SiF2/hydroxylated anatase TiO2(001), terminal OH density 4.7 nm⁻², coverage 0.78 per nm², intact by HSE06-D3//r2SCAN+rVV10 (remark: not checked against measurements; the program warned about an electronic state; the gap nearly closes, so it's sensitive to the cell and method; the real surface's reconstruction is left out; a bond of the surface opens) → adsorbate binding energy Eb (more negative = stronger binding) -2.11 eV
bare Ru(0001) slab, tetrakis(tert-butoxo)hafnium adsorbed on a full inhibitor layer of butanal (bound by butanal → C4H7O* + ½ H2; 3.8 per nm²), 1.57 nm² cell by transition-state theory on optB88-vdW//r2SCAN+rVV10 (remark: not checked against measurements; with estimated vibrations) → molecular desorption activation energy from the local Arrhenius slope at 250 °C 1.27 eV, base-10 logarithm of the rate constant for desorption of the intact molecule in s⁻¹ at 150 °C 5.7, base-10 logarithm of the rate constant for desorption of the intact molecule in s⁻¹ at 250 °C 8.6, base-10 logarithm of the rate constant for desorption of the intact molecule in s⁻¹ at 350 °C 10.5
amorphous InGaZnO4 (a-InGaZnO4), In atom (bonded to 5 O; 3.46 Å from the defect) at an O vacancy holding one H (charge -1; as H on metal; the missing O was bonded to 1 In, 1 Ga and 1 Zn; nearest metals In at 1.6 Å, Ga at 1.7 Å, Zn at 2.5 Å, Zn at 2.7 Å and Ga at 3.7 Å) by LAK on r2SCAN geometries (remark: such values missed their lab check, which had only other elements; a learned potential made the glass; metals trap two of the electrons, and in HSE06 such forms are almost never as stable as charge +1) → quadrupole coupling constant C_Q of ¹¹⁵In 190 MHz
SiO2 on (001)-oriented silicon, interface 2 by HISS (remark: one small model of the interface; the same calculation in HSE06 missed its lab check) → valence band offset, E_VBM(Si) − E_VBM(a-SiO2) 4.38 eV, conduction band offset (CBO) of amorphous SiO2 relative to Si, positive if the amorphous SiO2 CBM is higher 2.76 eV